Calculated properties

crystal & case & functional & remark & initial-state La 3d binding-energy shift from the perfect crystal (mean over 3 atoms 2.6 Å from the defect's centre) [eV] & initial-state La 3d binding-energy shift from the perfect crystal (mean over 3 atoms 3.0 Å from the defect's centre) [eV] \\
\hline
A-type lanthanum oxide & pair made of an interstitial H atom and N incorporated on the O sublattice, q = 0, O site (6 × La, 2.73 Å) & r2SCAN & such values missed their lab check, which had only other elements & -0.05 & -0.06 \\